## wurtzite GaN (P63mc), interstitial Mo, charge +1, spin 1/2, about C3v symmetry, nucleus: Ga with 4 N at 1.92 to 2.00 Å and 1 Mo at 2.69 Å, 2.69 Å from the atom with the most spin, mean of 3 alike
hybrid DFT (HSE06) results
remark: the isotropic part lacks core polarization
principal value of A(⁶⁹Ga) closest to zero: -0.10 MHz
⁶⁹Ga A-tensor eigenvalue of intermediate magnitude: -0.98 MHz
largest-magnitude principal value of the ⁶⁹Ga hyperfine tensor: -2.60 MHz